Formula & Space group & System & Theory & Remark & Result \\
\hline
Ba$_{2}$OsInO$_{6}$ & Fm$\bar{3}$m & La replacing Ba ($\mathrm{La_{Ba}}$), 1 in 8 & PBEsol & not the ground state & calculated gap between filled and empty levels 0.000 eV \\
Ge$_{8}$SnSe$_{7}$ & P1 & far pair & LDA & - & calculated gap between filled and empty levels 0.000 eV \\
chalcopyrite AgAlS2 & I-42d & Sn substituting for S, 5% Sn & HISS & - & calculated gap between filled and empty levels 1.318 eV \\
In2Al3P2As3 & Cm & neutral Al-on-P antisite (next to 4 Al), 30-atom cell & HSE06 & - & calculated gap between filled and empty levels 0.000 eV \\
ZrSSe & Pm & Nb replacing Zr ($\mathrm{Nb_{Zr}}$) (next to 4 S and 2 Se), 1 in 8 & RS-DDH & - & calculated gap between filled and empty levels 0.000 eV \\
In$_{3}$Ga$_{2}$AlN$_{6}$ & R3 & Pb replacing Ga ($\mathrm{Pb_{Ga}}$) (site 1 of 2), 1 in 4 & PBEsol & doubtful: the moment doesn't fit the electron count, so bands are partly filled on this k-mesh & calculated gap between filled and empty levels 0.000 eV \\
Zn$_{8}$Ge$_{8}$SiAs$_{15}$ & C2 & - & vdW-DF3-opt2 & - & calculated gap between filled and empty levels 0.000 eV \\
GeSi7 & I-42m & neutral Si vacancy (site 2 of 3), 32-atom cell & LDA & - & calculated gap between filled and empty levels 0.000 eV \\
BaCo2P2O8 & R-3 & neutral Co vacancy, 52-atom cell & r2SCAN & - & calculated gap between filled and empty levels 0.000 eV \\
FeZrBr6 & C2/m & Te substituting for Br (site 2 of 2), 1 in 24 & LDA & - & calculated gap between filled and empty levels 0.054 eV \\
CaScAsO & Pmma & - & EV93 & - & calculated gap between filled and empty levels 0.000 eV \\
WMo$_{3}$S$_{4}$Te$_{4}$ & Cm & neutral S vacancy ($\mathrm{V_{S}}$) (site 2 of 4), 24-atom cell & HSE06 & - & calculated gap between filled and empty levels 0.170 eV \\
Si$_{2}$GeSn & Ama2 & - & PBEsol & - & calculated gap between filled and empty levels 0.000 eV \\
Rb$_{5}$AgO$_{2}$Te & P4/mmm & neutral Ag vacancy ($\mathrm{V_{Ag}}$), 36-atom cell & HSE06 & - & calculated gap between filled and empty levels 0.667 eV; net spin moment of the cell 1 μB; largest spin moment on one atom 0.564 μB \\
palmierite-type Ba$_{3}$Nb$_{2}$O$_{8}$ & R$\bar{3}$m & Br replacing O ($\mathrm{Br_{O}}$) (2-fold site), 1 in 16 & r²SCAN+D3(BJ)-ATM & doubtful: the run may have ended in a false, metastable or unconverged electronic or spin state & calculated gap between filled and empty levels 0.000 eV \\
4H-Ge & - & - & TM & - & calculated gap between filled and empty levels 0.110 eV \\